DFT results

bond cleavage in Mo(NH₃)Cl₅* yielding Mo(NH₂)Cl₅* and H* on the Mo/N-terminated (001) facet of β-phase Mo₂N was studied in harmonic transition-state theory on optB88-vdW//rev-vdW-DF2 (remark: the same calculation in rev-vdW-DF2 missed its lab check on barriers; the path may rise further; only an estimate, as no saddle converged), where its base-10 logarithm of the forward reaction rate constant in s⁻¹ at 200 °C equals 4.8, its base-10 logarithm of the forward reaction rate constant in s⁻¹ at 300 °C equals 6.1, its base-10 logarithm of the forward reaction rate constant in s⁻¹ at 400 °C equals 7.1 and its log10 kb (s⁻¹ per site, unit coverages) at 300 °C equals 7.3. Within DFT-r2SCAN, a Ga atom (bonded to 4 O; 3.42 Å from the defect) at an O vacancy (charge +2; the missing O was bonded to 3 Ga; nearest metals Ga at 1.6 Å, Ga at 2.3 Å, Ga at 3.0 Å, Ga at 3.2 Å and Ga at 3.3 Å) in a-InGaZnO (In:Ga:Zn = 1:4:1) (remark: such values missed their lab check; a learned potential made the glass; includes a lasting rearrangement of the glass) is found to have a C_Q(⁷¹Ga) of 21.5 MHz and an asymmetry ηQ of the quadrupole coupling tensor of 0.18. Within r²SCAN+rVV10, the etch step (*NH)2(*O)SiF + HF(g) + NH3(g) → (*NH)2SiF2 + *OH + NH3(g) (HF breaking the Si-O back bond, with NH3 as the proton's relay) on amorphous Si2N2O with 1.7 NH2, 3.4 OH and 3.4 NH per nm² (at the Si that starts bonded to F at 1.59, O at 1.64, N at 1.69 and N at 1.71 Å, whose 1.64 Å bond breaks, 1.18 nm² cell) (remark: one patch of a glass that a learned potential made; one site of one small amorphous model; the surface is metastable, as it has a lower form) is found to have a ΔZPE (separated reactants → TS) of 0.24 eV. Within DFT-r2SCAN, a substitutional Bi impurity at the C site in Ti₂AlC [P6₃/mmc, no. 194] (remark: not checked against measurements) is found to have a heat of solution of bismuth (references: bulk Bi, diamond-phase carbon) of 8.57 eV. A Zn atom (with a share of the trapped electrons; neighbours O at 1.92 and 2.15 Å; nearest metal Zn at 2.45 Å; 2.73 Å from the defect) at interstitial H (charge -1; as a hydroxyl; nearest metals Ga at 2.4 Å, Zn at 2.6 Å, Zn at 2.7 Å, Zn at 2.8 Å and Zn at 2.8 Å) in amorphous Ga-Zn-O with Ga:Zn = 1:5 was studied in HSE06 on r²SCAN geometries (remark: such values missed their lab check; a learned potential made the glass; metals trap two of the electrons, and in HSE06 such forms are almost never as stable as charge +1; includes a lasting rearrangement of the glass; the sign means little, as η is near 1), where its ⁶⁷Zn C_Q equals -40.1 MHz and its asymmetry ηQ of the quadrupole coupling tensor equals 0.92. a manganese adatom on aluminum (110) was studied in transition-state theory on r²SCAN+rVV10 (remark: this method missed its lab check on barriers; the adatom is metastable, as it's lower once it enters or rearranges the surface), where its k_hop per path along the easiest direction (T = 25 °C) equals 1500 s⁻¹, its k_hop per path along the easiest direction (T = 100 °C) equals 120000 s⁻¹, its k_hop per path along the easiest direction (T = 250 °C) equals 1.7e+07 s⁻¹ and its k_hop per path along the easiest direction (T = 400 °C) equals 2.7e+08 s⁻¹. Within DFT-HSE06, a pair made of a substitutional Sn impurity at the Si site and an interstitial H atom in low quartz (SiO₂) (total magnetic moment 1 μB for q = 0 and 0 μB for q = -1) (remark: it has rearranged away from the named sites; such values missed their lab check) is found to have an emission FWHM at 0 K for electron capture in charge state 0 of 0.51 eV. SiH4 adsorbed on Si-terminated PtSi(011) (axes b < a < c) precovered with 3.8 CH3 per nm² (1.58 nm² surface supercell) was studied in RPBE//rev-vdW-DF2 (remark: the same calculation in rev-vdW-DF2 missed its lab check on clean surfaces), where its adsorption energy, with more negative values meaning stronger binding equals 0.15 eV and its shift in adsorption energy vs. the clean surface (positive if weaker) equals 0.03 eV. the aqueous cleavage of the Si-O bond of Si(CH3)2(OH)-OSiH3 (a cluster model of a low-k organosilicate) by H3PO4 with H3O⁺ (3 further explicit waters, etchant at 1 mol/L, its parts already together, direct path with no adduct) was studied in PBE0-D3(BJ)/SMD//B3LYP-D4 (remark: this method missed its lab check), where its Gibbs energy of activation at 25 °C taken as the largest increase from the reactants or any preceding minimum equals 85.2 kJ/mol and its log10 of the per-bond transition state theory rate in s⁻¹ at 25 °C with 1 M preformed etchant complex equals -2.1. Ru on Zr's site in monoclinic ZrO2 [P21/c] (charge -3, spin 1/2, about C1 symmetry, nucleus: Zr with 7 O at 2.12 to 2.30 Å and 1 Ru at 2.68 Å, 2.68 Å from the atom with the most spin) was studied in PBEsol on HSE06 geometries (remark: this charge is never the stable one), where its Voronoi spin population of the atom equals -0.023 electrons. Ag on Zn's site next to a vacancy of Zn in wurtzite ZnO [P63mc] (charge 0, spin 1/2, about Cs symmetry, nucleus: Zn with 4 O at 1.94 to 2.01 Å, 2.01 Å from the atom with the most spin, mean of 2 alike) was studied in DFT-HSE06 (remark: the isotropic part lacks core polarization), where its ⁶⁷Zn HFC tensor eigenvalue of least magnitude equals -14.5 MHz, its principal component of A(⁶⁷Zn) with the second-largest absolute value equals -15.7 MHz and its ⁶⁷Zn A-tensor principal value (largest by magnitude) equals -19.4 MHz. Within transition-state theory with Eckart tunneling on r²SCAN-D4//ωB97X-D3(BJ), the protonolysis reaction MoBr₄ + (CH₃)₃CNH₂ → Mo((CH₃)₃CNH)Br₃ + HBr in the gas phase (remark: the same calculation in ωB97M-V missed its lab check on rates) is found to have a common logarithm of the high-pressure limiting rate coefficient in cm³ molecule⁻¹ s⁻¹ at 100 °C of -19.4, a common logarithm of the high-pressure limiting rate coefficient in cm³ molecule⁻¹ s⁻¹ at 200 °C of -18.4, a common logarithm of the high-pressure limiting rate coefficient in cm³ molecule⁻¹ s⁻¹ at 300 °C of -17.8 and a common logarithm of the high-pressure limiting rate coefficient in cm³ molecule⁻¹ s⁻¹ at 400 °C of -17.3. A pair made of a substitutional C impurity at the As site and a substitutional C impurity at the As site in CuAu-I ordered In₀.₅Ga₀.₅As [P4̄m2, no. 115] (In and Ga in alternate (001) planes (the real alloy is mostly random), charge +2, C1 symmetry, local vibrational mode: the 3rd highest of 4 found about its light atoms) was studied in DFT-r2SCAN, where its harmonic wavenumber ν̃ equals 304 cm-1, its harmonic wavenumber for a supercell of 64 lattice sites with single-k-point sampling equals 299 cm-1 and its harmonic LVM frequency ω of the doubly ¹³C-labeled defect (both ¹²C replaced) equals 296 cm-1. Within TASK on r²SCAN+rVV10 geometries, the short-circuited Ir/o-Hf₀.₅Zr₀.₅O₂/Ir heterostructure (polar Pca2_1 phase, all layers (111)-oriented) (6 cation planes thick, ordered alloy, fcc Ir strained to fit the film, abrupt single-domain model, polarization counted from cubic fluorite, with 1/2 O removed for each outermost cation at its top interface, polarized toward the top interface) (remark: the same calculation in HSE06 missed its lab check) is found to have an n-type Schottky barrier with polarisation pointing away from the interface of 2.49 eV, a conduction-band offset from the electrode Fermi level (P toward the interface) of 2.35 eV, a p-type Schottky barrier with polarisation pointing away from the interface of 2.82 eV and a hole injection barrier at the electrode to which the polarization points of 2.96 eV. A Ta atom (bonded to 5 Cl, and to N of the surface) of intact adsorbed TaCl5 on (2×1)-reconstructed Si(100) surface with one Si–NH₂ and one Si–H per dimer, all Si–NH₂ on the same side of the row (areal coverage of 0.85 per square nanometer) was studied in PBEsol ΔSCF on r²SCAN+rVV10 geometries (remark: its lab check passed, but had no case like this; its calibration, in a metal, may not carry over; less sure, as electrons probably drifted into a level that the hole pulls down; less sure for a transition metal in a compound), where its BE(Ta 4f7/2) relative to E_vac of the surface prior to adsorption (single-line experimental calibration) equals 29.94 eV. Mn transport along the (101̄1)/[12̄10] symmetric tilt grain boundary in hexagonal close-packed Ru was studied in RPBE (remark: the same calculation in r2SCAN missed its lab check), where its E_segr vs the solute in its ground-state site in bulk Ru (<0 = bound) equals -0.25 eV. A substitutional Ba impurity at the Al site in yttrium aluminum garnet (Y₃Al₅O₁₂) (Wyckoff 24d, CN = 4 (O), d_avg = 1.77 Å, optimal growth conditions for incorporation, μ_Ba = μ_Ba(element) + (-5.18 eV), μ_Al = μ_Al(element) + (-6.85 eV)) was studied in r²SCAN with HSE06 band edges (remark: a lower state may be missing; not converged with the cell's size; not checked against measurements), where its formation energy E_f of the defect with charge -1 for a Fermi level at the top of the valence band equals 7.96 eV and its ΔHf (EF = E_VBM + Eg/2) equals 4.83 eV. Within TASK on r²SCAN geometries, InAlP₂ (P-4m2) doped with silicon to 3.4×10²⁰ cm⁻³ (3.12% of the aluminum sites) (ordered alloy, periodically repeated neutral dopants, lattice constants fixed at the undoped r2SCAN values, no SOC) (remark: not checked against measurements) is found to have a shift with doping of the lowest-lying state of the split conduction band minimum (CBM) of -0.076 eV, an unfolded spectral weight of the lowest component of the split conduction band minimum of 79 %, a change in energy on doping of the second-lowest level arising from the conduction band edge splitting of 0.066 eV and a CB-edge spectral weight in the 2nd-lowest split level of 17 %. Within harmonic transition-state theory on rev-vdW-DF2, the dissociation of adsorbed N₂H₄ into adsorbed NH₂NH and H on Ir(111) with 1.9 preadsorbed Cp ligands per nm² (1.61 nm² surface supercell) (remark: this method missed its lab check on clean surfaces' barriers; the layer has a lower arrangement that the search missed) is found to have a base-10 logarithm of the forward reaction rate constant in s⁻¹ at 200 °C of 5.2, a base-10 logarithm of the forward reaction rate constant in s⁻¹ at 300 °C of 6.3, a base-10 logarithm of the forward reaction rate constant in s⁻¹ at 400 °C of 7.1 and a log10 kb (s⁻¹ per site, unit coverages) at 300 °C of 4.7. An interstitial Pd atom in ordered In₀.₁₂₅Al₀.₈₇₅N [Cm, no. 8] (ordered structure, atoms exchanged with the bulk elements) was studied in rev-vdW-DF2 with HSE06 band edges (remark: a lower state may be missing; not checked against measurements), where its ΔHf (EF = E_VBM + Eg/2) equals 5.49 eV and its favoured charge state with the Fermi energy at the middle of the band gap equals 0.00 e. Random substitution of aluminum by titanium in Al₂Ti [Cmmm, no. 65] (defects on 6.2 out of 100 sites in the crystal or 9% of aluminum positions, ferromagnetic start, no atomic motion, orientational average, majority and minority spins conducting in parallel) was studied in r²SCAN + Kubo-Greenwood on PBEsol geometries (remark: spin mixing could raise it; this functional tends to overestimate metals' moments; relaxed without spin), where its electrical resistivity in the T → 0 limit equals 133 μΩ·cm and its ρ_res/c (c = defect concentration) equals 21 μΩ cm per % of sites. A substitutional Cr impurity at the Ga site in α-Ga₂O₃ (neutral defect with 3 unpaired electrons, concentration 1 × 10²⁰ cm⁻³) was studied in r²SCAN + T-matrix and Boltzmann transport (remark: this method missed its lab check; leaves out scattering by the defect's spin or reorientation), where its in-plane (⊥ c) lattice thermal conductivity at 300 K equals 15.7 W/(m K) and its lattice thermal conductivity along the c axis at 300 K equals 16.6 W/(m K). Within DD-r²SCAN, Li on Ga's site next to interstitial F in wurtzite GaN [P63mc] (net spin 0 μB at charge +1 and 1 μB at charge 0) (remark: the same atoms are lower as another defect; the spin is unsure; may be a broken-symmetry spin state; such values missed their lab check) is found to have a vertical transition energy for radiative electron capture, initial charge state +1 of 2.15 eV and a vertical photoionisation energy for hole release from charge state +1 of 1.54 eV. Within r²SCAN+rVV10, an orthorhombic (Pca2_1) ZrO₂(001) ferroelectric capacitor with W(110) electrodes at zero bias (8-cation-layer film, bcc-W strained to the film lattice, abrupt monodomain model, polarization referenced to the cubic fluorite phase) (remark: not checked against measurements) is found to have an Ez in the film (+z along the out-of-plane polarization) of 1.9 MV/cm.